Computed values

| formula | space group | case | functional | remark | result | observed |
|---|---|---|---|---|---|---|
| calcium palladium oxide (CaPd2O4) | I4_1/a, #88 | (211) face | DFT-r2SCAN | - | surface energy γ 1.14 J m-2 | - |
| hafnium molybdenum oxide (HfMoO4) | Cmmm, #65 | (100) face | DFT-r2SCAN | - | surface energy γ 1.31 J m-2 | - |
| Ge2Se3 | P-31m | - | optB86b-vdW | - | crystallographic density Dx 4.60 g cm⁻³; E_compound − E_competing phases 37 meV/atom | - |
| niobium nickel germanide (Nb4NiGe) | I422, #97 | - | DFT-r2SCAN | - | formation energy from the elements -0.34 eV atom⁻¹ | - |
| BaSrMgWO6 | F-43m, #216 | element: O, hole: whole | r2SCAN, with a whole hole | - | first inflection point of the O K-edge with a full core hole 530.5 eV; full-core-hole first-peak position in O 1s XAS 531.0 eV; X-ray absorption cross section at the first maximum of the oxygen K edge in the full-core-hole approximation 0.706 Mb; O K-edge XAS energy at maximum intensity, E_max (FCH) 536.2 eV | - |
| CaLaMnTaO6 | Pc, #7 | - | r2SCAN+U | - | volume per atom 12.8 Å³/atom | - |
| lithium niobium oxide (Li7Nb8O24) | P1, #1 | - | DFT-r2SCAN | - | formation energy from the elements -2.73 eV atom⁻¹ | - |
| aluminum nitride (AlN) | F-43m, #216 | - | DFT-r2SCAN | - | formation energy from the elements -1.61 eV atom⁻¹ | AlN (P63mc): formation enthalpy -1.65 eV/atom (298 K, dissociation pressure) |
| α-La(IO3)3(20-1) slab | - | - | DFT-r2SCAN | perhaps lowered by a distortion | surface energy γ 0.55 J m-2 | - |
| NiNb2Te2O10 | P-1 | - | r2SCAN+U | - | modulus of rigidity 55 GPa; E-modulus 131 GPa | - |
| MnCo7 | I4/mmm | - | DFT-r2SCAN | - | magnetic moment per atom 2.08 Bohr magnetons per atom | - |
| TlCuPSe3 | P2_1/c, #14 | - | strained cells' levels (r2SCAN, without spin-orbit coupling) | - | hole deformation potential 1.0 eV | - |
| Ag2ZnGeS4 | I-42m | - | r2SCAN+rVV10, averaged at 300 K | - | average effective mass of holes 0.96 m_0 | - |
| CdGa4Sb4Se | R3m | wavelength: 940, thickness: 600, diameter: 5, bias: 1.2, gap: HSE06, bands: hse06, hole mobility: 45 | a device simulation on DFT inputs | with an input set by hand | photodiode hole mobility μh 45.0 cm²/Vs | - |
| Sr6BiAl(BO3)6 | R-3, #148 | - | DFT-HSE06 | - | calculated bandgap energy 5.58 eV | - |
| cobalt nickel silicide (CoNiSi4) | R-3m, #166 | - | r2SCAN with the coupling to phonons | - | linear specific heat coefficient γel (r2SCAN, incl. any SOC correction) 2.89 mJ/(mol K²) | - |
| silver copper iron oxide (Ag2CuFeO4) | P2/m, #10 | - | r2SCAN+U | - | thermal-conductivity-weighted median phonon mean free path Λ50 at 300 K (Boltzmann transport, r2SCAN with Hubbard U) 51.6 nm; four-phonon scattering fraction for heat-carrying modes at 300 K from the Boltzmann transport equation with r2SCAN+U 16.8 % | - |
| stannite Cu2CdSiTe4 | I-42m | - | Boltzmann equation in r2SCAN | - | κph anisotropy ratio (max/min, 300 K, r2SCAN-BTE) 1.29; minimum over directions of the lattice thermal conductivity κl at 300 K from r2SCAN Boltzmann transport 4.11 W/m-K; mean fractional phonon linewidth at T = 300 K from r²SCAN Boltzmann transport calculations 1.48 %; average lattice thermal conductivity at 300 K (r2SCAN) 4.9 W/m-K | - |
| magnesium mercury zinc selenide (Mg2HgZn2Se5) | C2, #5 | - | r2SCAN+rVV10 | - | magnetic moment per atom 0.00 Bohr magnetons per atom | - |
| zirconium indium germanide (Zr4InGe7) | Pmm2, #25 | spin-orbit: if heavy | phonons alone in r2SCAN, at 300 K | - | resistivity due to electron-phonon scattering at 300 K 31.62 μΩ cm; electron mean free path λ at 300 K (r2SCAN, with any SOC correction) 10.7 nm | - |
| Au2O(SeO3)2 | Pba2, #32 | - | r2SCAN+rVV10 | - | magnetic moment per atom 0.00 Bohr magnetons per atom | - |
| orthorhombic bismuth titanate | Aea2, #41 | - | DD-r2SCANH with spin-orbit coupling | - | Eg^dir − Eg (DD-r2SCANH) 0.16 eV | - |
| intermetallic LaY2Pd | Pnma, #62 | - | r2SCAN, with independent particles | - | extinction coefficient k of the film at 193 nm 1.49; n (film, λ = 193 nm) 0.98 | - |
| lithium ruthenium silicide (LiRu2Si) | Fm-3m, #225 | - | r2SCAN, from the Fermi surface | - | ⟨ħω_p⟩ 8.69 eV | - |
| thallium hafnium telluride (TlHfTe2) | P-3m1, #164 | - | DFT-r2SCAN | - | calculated bandgap energy 0.00 eV | - |
| intermetallic HfZn3 | P6_3/mmc, #194 | - | r2SCAN+rVV10 | - | formation energy from the elements -0.24 eV atom⁻¹ | - |
| Cu2SiSe3 | Cc, #9 | temperature: 600, bands: hse06, carriers: holes, doping: 19 | phonons at Γ and the response to a field (r2SCAN+rVV10) | - | static relative permittivity supplied to AMSET 12.1; polar phonon effective energy ħω_eff 34 meV | - |
| calcium cadmium oxide (Ca3CdO4) | Cmmm, #65 | - | r2SCAN+rVV10 | - | crystallographic density Dx 4.59 g cm⁻³; E_compound − E_competing phases 1 meV/atom; cohesive energy 5.22 eV atom⁻¹ | - |
| holmium platinum boride (HoPt4B) | P6/mmm, #191 | (10-11) face | DFT-r2SCAN | - | surface energy γ 1.59 J m-2 | - |
| ordered Cd0.75Zn0.25S | P-43m, #215 | - | Boltzmann equation in r2SCAN | - | r2SCAN BTE coherent share of κ_lat at 300 K 1.36 %; κph anisotropy ratio (max/min, 300 K, r2SCAN-BTE) 1.00; minimum over directions of the lattice thermal conductivity κl at 300 K from r2SCAN Boltzmann transport 10.59 W/m-K; mean relative phonon linewidth at 300 K (r2SCAN) 0.8 %; direction-averaged lattice contribution to the thermal conductivity at 300 K from Boltzmann transport theory at the r2SCAN level 10.59 W/m-K | - |
| Bi2OSe2 | P4/nmm | - | PBEsol, with the gap widened to HSE06's | - | ion-clamped dielectric constant (Eg increased to the HSE06 value) 16.1; static dielectric constant with the band gap corrected to the HSE06 value 118.2 | - |
| ordered Mg0.2Zn0.8Te | I-4, #82 | - | r2SCAN+rVV10 with independent particles and G0W0's gap, at 589 nm | - | optical birefringence at λ = 589 nm (provided ħω is below the direct bandgap) 0.000; index of refraction at λ = 589 nm (if hν is below the direct bandgap) 2.75 | - |